DFT results

Calculations on a 2D form of ordered Mg₀.₅Zn₀.₅Cl₂ (C2/m) (2L) with HSE06@PBE yield an ionization potential of 8.9 eV.
Calculations on Sr₂NbTiO₆ (P4/mmm) with MACE-MPA-0 (machine-learned potential) yield an average volume per atom of 13 Å³/atom.
Calculations on the (1 1 0) surface plane of antifluorite potassium oxide (4.5-Å-thick slab) with HSE06 yield an ionization potential of 2.9 eV.
With HSE06@PBE, we obtain for a Zn-on-Cd substitution (Zn_Cd) in ordered CdSnAs₀.₅P₁.₅ (C2) (1 out of 8) a calculated maximum bandgap in the neighbourhood of the Fermi energy of 0.850 eV and a calculated ε(lowest unoccupied) − ε(highest occupied) of 0.850 eV.